First-principles data

r2SCAN+D3(BJ) run on BN [F-43m, cubic], Hg replacing B (HgB), substituted fraction x = 1/27 (remark: doubtful: it includes the strain energy of another functional's geometry) finished: substitution energy = 15.29 eV
rev-vdW-DF2 run on FeSi-type RuSi [P213], Lu substituting for Ru, 1 in 16 finished: substitution energy = 0.67 eV
MS1 run on Zr5Si3 [Fmmm], Ge substituting for Si (9-fold site), 1 in 12 (remark: doubtful: it includes the strain energy of another functional's geometry) finished: substitution energy = -0.11 eV
DFT-r2SCAN run on NbVO5 [Pnma, orthorhombic], Mg replacing vanadium (Mg_V), substituted fraction x = 1/4 (remark: doubtful) finished: substitution energy = 7.55 eV
r2SCAN+D3(BJ)-ATM run on 15R-SiC [R3m], Mg substituting for Si (site 4 of 5), 1 in 35 finished: substitution energy = 4.62 eV
SOGGA11 run on Nb5C4N [R-3m], Se substituting for N, 1 in 4 (remark: doubtful: it includes the strain energy of another functional's geometry) finished: substitution energy = 2.99 eV
rVV10 run on GeBrAt [P3m1, trigonal], I replacing At (IAt), substituted fraction x = 1/9 finished: substitution energy = -0.44 eV
DFT-PBEsol run on InAlAsSb [Pm, monoclinic], Se replacing Sb (SeSb) (next to 1 Al and 3 In), substituted fraction x = 1/6 (remark: doubtful) finished: substitution energy = -0.52 eV
r2SCAN+rVV10 run on NbPt2 [Immm, orthorhombic], Au replacing Pt (AuPt), substituted fraction x = 1/18 finished: substitution energy = 0.87 eV
DFT-PBEsol run on PtPdSi [Pm, monoclinic], As replacing Si (AsSi) (site 3 of 3), substituted fraction x = 1/12 finished: substitution energy = 1.57 eV
DFT-r2SCAN run on YCo2In [Pmma, orthorhombic], Cd replacing In (CdIn), substituted fraction x = 1/8 finished: substitution energy = 0.21 eV
r2SCAN+rVV10 run on BiS2 [C2/m, monoclinic], Sb replacing Bi (SbBi) (site 1 of 2), substituted fraction x = 1/12 (remark: doubtful: it includes the strain energy of another functional's geometry) finished: substitution energy = 0.36 eV
r2SCAN+D3(BJ)-ATM run on Ga2Al3N5 [Imm2, orthorhombic], Cd replacing Ga (CdGa), substituted fraction x = 1/10 (remark: doubtful: it includes the strain energy of another functional's geometry) finished: substitution energy = 4.21 eV
r2SCAN+rVV10+SOC run on Sc3Ni2In4 [P-6, hexagonal], Cd replacing In (CdIn) (11-fold site), substituted fraction x = 1/12 (remark: doubtful: it includes the strain energy of another functional's geometry) finished: substitution energy = 0.26 eV
DFT-PBEsol run on ZnO2 [Pa-3, cubic], As replacing Zn (AsZn), substituted fraction x = 1/16 finished: substitution energy = 3.28 eV
DFT-HSE06 run on scheelite-type CaMoO4 [I4_1/a, tetragonal], Sc replacing Ca (ScCa), substituted fraction x = 1/8 finished: substitution energy = 0.76 eV